First-principles data

| crystal | symmetry | measured | functional | remark | result |
|---|---|---|---|---|---|
| sodium dichromate | C2 | Na2Cr2O7 (P-1): density 2.52 g/cm³ (286 K), cohesive energy 4730.6 kJ/mol (298 K) | PBE | - | mass per unit volume 1.54 g/cm³; formation energy with respect to competing phases 31 meV per atom; cohesive energy (E_coh) 4.80 eV/atom |
| Na3AgBi2O6 | C2 | - | r2SCAN | - | net magnetization 0.00 μ_B/atom |
| AlNi4Lu | Cmmm | - | r2SCAN | - | formation energy -0.50 eV/atom |
| Tm3SiC | Cmcm | - | r2SCAN | 4f moments left out | net magnetization 0.23 μ_B/atom |
| MnCdO2 | I-42d | - | r2SCAN+U | - | maximum atomic magnetic moment μ_max 4.02 μ_B; magnetization 0.00 T; magnetic energy difference ΔE = E_other − EFM (lowest-energy other order) -61 meV per magnetic atom |
| Hf2FeOs | Fm-3m | - | r2SCAN | - | mass per unit volume 15.26 g/cm³; formation energy with respect to competing phases 24 meV per atom; cohesive energy (E_coh) 6.84 eV/atom; D(EF) 0.30 per eV per atom |
| AgNaCl3 | Cc | - | HSEsol | - | maximum atomic magnetic moment μ_max 0.32 μ_B; magnetization 0.00 T |
| YLuTlCl7 | R3 | - | HSE06 | - | formation energy -2.17 eV/atom |
| BeBa2H6 | Fm-3m | - | r2SCANh | - | formation energy -0.53 eV/atom |
| PaYBr8 | Cm | - | r2SCAN+rVV10 | - | formation energy -1.75 eV/atom |
| SnMgCa | F-43m | - | r2SCAN | - | net magnetization 0.00 μ_B/atom |
| HeCdV2O6 | C2/m | - | r2SCAN+rVV10 | - | G 31 GPa; Young's modulus 75 GPa |
| InPt2Na | Fm-3m | - | r2SCAN | - | mass per unit volume 12.92 g/cm³; cohesive energy (E_coh) 4.07 eV/atom; D(EF) 0.45 per eV per atom |
| metaboric acid | Cmc2_1 | - | r2SCAN+rVV10 | - | exfoliation energy 72.3 meV/Å^2 |
| NbCuK2Se4 | Fddd | - | r2SCAN+rVV10 | - | average volume per atom 28.4 Å³/atom |
| PdHgCs2Cl6 | Fm-3m | - | r2SCAN | - | formation energy -1.38 eV/atom |